DFT results

compound; case; method; remark; result
AlO* → Al* + O* on Mo(110); -; harmonic transition-state theory on r²SCAN+rVV10//rev-vdW-DF2; "the same calculation in rev-vdW-DF2 missed its lab check on barriers; the saddle has no imaginary mode on a rigid slab"; "log10 of the rate constant of the forward reaction in s⁻¹ at 200 °C 10.3; log10 of the rate constant of the forward reaction in s⁻¹ at 300 °C 10.7; log10 of the rate constant of the forward reaction in s⁻¹ at 400 °C 11.0; log10 of the reverse rate constant in s⁻¹ at 300 °C, per site at unit coverages 7.9"
*CH3C(O)NCH2 + *O → *CH3C(O)NCH + *OH on Ru(10-15); -; harmonic transition-state theory on rev-vdW-DF2; this method missed its lab check on barriers; "log10 of the forward reaction rate per site in s⁻¹ at unit coverages and 200 °C -1.9; log10 of the forward reaction rate per site in s⁻¹ at unit coverages and 300 °C 0.6; log10 of the forward reaction rate per site in s⁻¹ at unit coverages and 400 °C 2.3; log10 of the reverse rate constant in s⁻¹ at 300 °C, per site at unit coverages 3.8"
AlCl2I* → AlCl2* + I* on the Al-terminated Al3Ta(110) surface; -; harmonic transition-state theory on rev-vdW-DF2; this method missed its lab check on barriers; "log10 of the rate constant of the forward reaction in s⁻¹ at 200 °C 8.3; log10 of the rate constant of the forward reaction in s⁻¹ at 300 °C 9.1; log10 of the rate constant of the forward reaction in s⁻¹ at 400 °C 9.6; log10 of the reverse rate constant in s⁻¹ at 300 °C, per site at unit coverages 11.3; log₁₀ of the surface reaction probability per collision from the gas phase at 300 °C 0.0"
reaction Zn(C2H5)(hfac)* → Zn(hfac)* + C2H5* on Rh(111); hfac: hexafluoroacetylacetonate; harmonic transition-state theory on r²SCAN+rVV10//rev-vdW-DF2; "the same calculation in rev-vdW-DF2 missed its lab check on barriers; the slab's lower magnetic state isn't used"; "log10 of the rate constant of the forward reaction in s⁻¹ at 200 °C 11.4; log10 of the rate constant of the forward reaction in s⁻¹ at 300 °C 11.6; log10 of the rate constant of the forward reaction in s⁻¹ at 400 °C 11.7; log10 of the reverse rate constant in s⁻¹ at 300 °C, per site at unit coverages 10.7; log₁₀ of the surface reaction probability per collision from the gas phase at 300 °C 0.0"
the reaction NHCHCHNH* → NHCHCHN* + H* on Al/Ni-terminated NiAl(110); -; harmonic transition-state theory on optB88-vdW//rev-vdW-DF2; the same calculation in rev-vdW-DF2 missed its lab check on barriers; "log10 of the rate constant of the forward reaction in s⁻¹ at 200 °C 5.6; log10 of the rate constant of the forward reaction in s⁻¹ at 300 °C 7.1; log10 of the rate constant of the forward reaction in s⁻¹ at 400 °C 8.2; log10 of the reverse rate constant in s⁻¹ at 300 °C, per site at unit coverages 1.9; log₁₀ of the surface reaction probability per collision from the gas phase at 300 °C 0.0"
MoCl4(a) + Si(a) → MoCl3(a) + SiCl(a) on Mo3Si(110) (Si-terminated); -; harmonic transition-state theory on r²SCAN+rVV10//rev-vdW-DF2; the same calculation in rev-vdW-DF2 missed its lab check on barriers; "log10 of the forward reaction rate per site in s⁻¹ at unit coverages and 200 °C 6.4; log10 of the forward reaction rate per site in s⁻¹ at unit coverages and 300 °C 7.6; log10 of the forward reaction rate per site in s⁻¹ at unit coverages and 400 °C 8.4; log10 of the reverse rate constant in s⁻¹ at 300 °C, per site at unit coverages 3.5"
reaction cyclo[CH(SiCl)CHCHCHCH]* → cyclo[CH(Si)CHCHCHCH]* + Cl* on Mo/Si-terminated tetragonal MoSi2(110); -; harmonic transition-state theory on rev-vdW-DF2; "this method missed its lab check on barriers; the saddle is mainly another motion than the bond's breaking"; "log10 of the rate constant of the forward reaction in s⁻¹ at 200 °C 6.8; log10 of the rate constant of the forward reaction in s⁻¹ at 300 °C 8.1; log10 of the rate constant of the forward reaction in s⁻¹ at 400 °C 8.9; log10 of the reverse rate constant in s⁻¹ at 300 °C, per site at unit coverages 8.7"
bond scission in CCHCHCHC* to give CHCHCHC* and C* on the C49-TiSi2(021) slab terminated by Si atoms (bulk cell with a < c < b); -; harmonic transition-state theory on rev-vdW-DF2; this method missed its lab check on barriers; "log10 of the rate constant of the forward reaction in s⁻¹ at 200 °C 2.1; log10 of the rate constant of the forward reaction in s⁻¹ at 300 °C 4.0; log10 of the rate constant of the forward reaction in s⁻¹ at 400 °C 5.4; log10 of the reverse rate constant in s⁻¹ at 300 °C, per site at unit coverages 1.8"